Calculations on the reaction CH3C(CH)CC(CH)CH3* → CH3C(C)CC(CH)CH3* + H* on Ru(10-11) with r²SCAN+rVV10//rev-vdW-DF2 (remark: not checked against measurements) yield an energy of reaction with all species adsorbed separately of -0.34 eV.